Simulation summary

Crystal, Functional, Minimum bond length from adsorbed-species nitrogen to surface molybdenum [Å], Intra-adsorbate C–H bond length [Å], Intra-adsorbate C–N bond length [Å], Intra-adsorbate N–H bond length [Å]
CH3NH adsorbed on the Mo (321) facet, rev-vdW-DF2, 2.14, 1.10, 1.48, 1.03